HfTiAuCu (110) [P4mm] (d_slab = 6.9 Å) was studied in r²SCAN, where its workfunction equals 4.3 eV.
Within r²SCAN+SOC, a neutral missing platinum atom (v_Pt) (site 2 of 4) in Hf₂TaPt₉ [P4/mmm] (supercell size: 24 atoms, reference: pure elements) (remark: doubtful: it includes the strain energy of another functional's geometry) is found to have an E_form of 1.9 eV.
Within GGA-PBEsol, V₄C₃ (101̄1) [R3̄m] (d_slab = 5.0 Å) is found to have a surface energy per unit area of 3.8 J/m2.
TaCoNiAl [F-43m] was studied in DFT-LDA, where its average DOS within approximately ±0.4 eV of the Fermi level equals 0.879 states/eV per atom.
Within r²SCAN+rVV10, Ta₆Cr₅Mn (001) [Immm] (d_slab = 19.4 Å) is found to have an average DOS within approximately ±0.2 eV of the Fermi level of 0.944 states/eV per atom.
Within PET-MAD-S 1.6 (machine-learned potential), Y2Au2ZnHg2 [Cm] is found to have a S-wave velocity of the polycrystalline material of 1.490 km s⁻¹ and a ΘD (elastic) of 179.2 K.
A neutral missing titanium atom (v_Ti) in PbAl₂TiO₆ [C2/c] (supercell size: 40 atoms, reference: pure elements) was studied in GGA-PBEsol, where its E_form equals 11.8 eV.
Within DFT-LDA, a neutral missing tungsten atom (v_W) in TiW₂NbSe₈ [P6̄m2] (supercell size: 36 atoms, reference: pure elements) (remark: doubtful: it includes the strain energy of another functional's geometry) is found to have an E_form of 5.0 eV.
A neutral bismuth self-interstitial (Biᵢ) in Sr₂AuBiO₆ [C2/m] (50-atom simulation cell) was studied in r²SCAN, where its calculated widest band gap in the vicinity of the Fermi level equals 1.058 eV and its calculated ε(lowest unoccupied) − ε(highest occupied) equals 0.336 eV.
Within PET-MAD-S 1.6 (machine-learned potential), HfZr2TiN4 [P3m1] is found to have a frequency of the lowest Γ-point optical mode (negative values denote imaginary frequencies) of 100.6 cm⁻¹.
Within PET-MAD-S 1.6 (machine-learned potential), substitutional cadmium on the gallium site (Cd_Ga) in Sc₆Ga₂N [Fm3̄m] (1/8 substitution) is found to have an energy of substitution of 0.8 eV.
Within GGA-PBEsol, Ba₂Rh [P3̄m1] is found to have a C13 of 5.51 GPa, a C33 of 13.81 GPa, a C44 of 2.47 GPa, a Poisson's ratio (Hill) of 0.321, a polycrystalline longitudinal elastic wave velocity vl of 1.919 km s⁻¹ and a S-wave velocity of the polycrystalline material of 0.986 km s⁻¹.
Substitutional niobium on the titanium site (Nb_Ti) (next to 2 As and 10 Ti) in Ti₃As [I4̄] (1/24 substitution) was studied in r²SCAN+D3(BJ)-ATM, where its average DOS within approximately ±0.4 eV of the Fermi level equals 0.776 states/eV per atom.
Within HISS, SmCsSe₂ [R3̄m] is found to have a total magnetic moment per atom of 1.2 Bohr magnetons per atom.
BaBiSbO₄ [C2/m] was studied in MACE-MPA-0+D3(BJ) (machine-learned potential), where its formation enthalpy equals -2.0 eV/atom.
Substitutional vanadium on the hafnium site in CaLa₂HfO₆ [R3] (1/4 substitution) was studied in r²SCAN+D3(BJ)-ATM, where its energy of substitution equals 3.5 eV.